Task: estimate the DD-PBE0 on HSE06 geometries result for La on Zr's site in ZrSiO4 (I41/amd) (charge +1, spin 1, about C1 symmetry, nucleus: La with 8 O at 2.30 to 2.60 Å, part of the defect, 4.86 Å from the atom with the most spin) (remark: the defect's images may have set the spin's place; the isotropic part lacks core polarization).
Answer: isotropic ¹³⁹La hyperfine coupling a -2.53 MHz and axial ¹³⁹La hyperfine coupling b (A∥ = a + 2b) 8.59 MHz

Q: What does HSE06 on r2SCAN geometries give for Zn2SnO4 (P4122):Al_Zn 6.25%, 1.5×10²¹ cm⁻³ (dopants: neutral and periodic, site neighbors: 6 O, lattice: undoped r2SCAN, site symmetry: 2, SOC: off) (remark: this method missed its lab check)?
A: The Fermi level above the valence band edge is 4.465 eV, the rise of the absorption edge is 1.238 eV, the optical effective mass of the electrons is 0.450 m_e and the unscreened plasma energy is 2.17 eV.

Task: estimate the HSE06 result for an O vacancy holding one H (charge 0; as H on metal; the missing O was bonded to 2 Ga and 1 Zn; nearest metals Ga at 1.7 Å, Ga at 1.8 Å, Zn at 2.0 Å, Zn at 3.8 Å and In at 3.8 Å) in InGaZnO4 in the amorphous phase (remark: not checked against measurements; a learned potential made the glass; it may ionize in a larger cell).
Answer: energy relative to the mean of the two neighbouring charge states (positive if this form is never stable) 0.91 eV

Q: What does B3LYP-D4/C-PCM give for TS1 for aqueous H2SO5 oxidation of the Ge-Si bond in the SiGe cluster GeH(OH)2-SiH3 (3 further explicit waters, etchant at 1 mol/L, its parts already together, multistep oxidation; at this point: Si-O forms and 2 H transfers)?
A: The Ge-Si distance (bond to the leaving group) is 2.439 Å and the magnitude of the imaginary frequency is 614 cm-1.

Task: estimate the r2SCAN result for cleavage on the (001) plane of Bi2O2Se (I4/mmm) (anti-ThCr2Si2-type structure, cut between atomic planes 1.81 Å apart, with Se outermost on one side and Bi on the other) (remark: may depend on the slab's thickness).
Answer: rigid separation energy (rigidly separated, far apart) 3.119 J/m²

Task: estimate the r2SCAN result for As atom migration along the coincidence-matched Rh(111)/TiN(111) heterointerface with Ti-terminated TiN (surface cell ratio 16:13, misorientation 13.9°, ε1 = -0.4% and ε2 = -0.4% in TiN) (remark: this method missed its lab check; an idealized interface).
Answer: energy of the substitutional As above the most stable state of As there 0.00 eV and energy of the pair of substitutional As and a vacancy on Rh sites above the most stable state of As there 1.11 eV

Q: What does ωB97X-D3(BJ) give for the transition state of the gas-phase abstraction Cu(P(CH3)3)Cp + O → Cu(P(CH2)(CH3)2)Cp + OH (triplet pathway)?
A: The magnitude of the imaginary frequency is 1936 cm-1, the Cu-O distance (additional bond between the two reactants) is 1.91 Å, the Cu-O Mayer bond order (additional bond between the two reactants) is 0.74, the C-O distance (additional bond between the two reactants) is 2.42 Å, the C-O Mayer bond order (additional bond between the two reactants) is 0.13 and the total Hirshfeld charge on the first reactant's atoms is 0.41 e.

Task: estimate the CCSD(T)//ωB97X-D3(BJ) result for the gas-phase EI fragmentation LaCl3(CO) + e⁻ → [LaCl2(CO)]⁺ + Cl + 2e⁻ (remark: not checked against measurements).
Answer: thermochemical threshold energy at 0 K 11.15 eV

Q: What does PBEsol on r2SCAN geometries give for a Sc-for-Ta substitution (ScTa) in tantalum nitride (Ta5N6) (P63/mcm) (lowest-energy inequivalent site) (remark: not checked against measurements)?
A: The solution energy (against bulk Sc and bulk Ta) is -2.52 eV.

Task: estimate the ωB97X-D3(BJ) result for an intermediate in the insertion reaction TiCl4 + GeH2 → Ti(GeH2Cl)Cl3 in the gas phase (on the singlet surface but off the reaction path, with the old bonds as well as the new).
Answer: Ti-Cl distance (bond that the reaction breaks) 2.48 Å, Ti-Cl Mayer bond order (bond that the reaction breaks) 0.57, Ti-Ge distance (bond that the reaction forms) 2.72 Å, Ti-Ge Mayer bond order (bond that the reaction forms) 0.54, Ge-Cl distance (bond that the reaction forms) 2.32 Å and Ge-Cl Mayer bond order (bond that the reaction forms) 0.66

Task: estimate the r2SCAN + T-matrix and Boltzmann transport result for C on Zn's site in zinc-blende ZnSe (F-43m) (neutral) (remark: this method missed its lab check).
Answer: lattice thermal conductivity at 300 K (1e17 defects/cm³) 18.2 W/(m K), lattice thermal conductivity at 300 K (1e18 defects/cm³) 17.9 W/(m K), lattice thermal conductivity at 300 K (1e19 defects/cm³) 16.2 W/(m K), lattice thermal conductivity at 300 K (1e20 defects/cm³) 10.1 W/(m K) and lattice thermal conductivity at 300 K (1e21 defects/cm³) 3.89 W/(m K)

Q: What does HSE06 (relaxed in HSE06) give for a substitutional fluorine impurity (F_O) in amorphous In-Ga-Zn-O of composition In:Ga:Zn = 2:1:1 (at an O site with original In–O bond lengths of 2.10, 2.17, 2.19 and 2.38 Å) (remark: a learned potential made the glass; not checked against measurements; one site in one model)?
A: The Fermi level, counted upwards from the conduction band minimum, at which the ion takes two electrons and parts into a neutral O vacancy and a distant ion (charge +1) is 0.53 eV.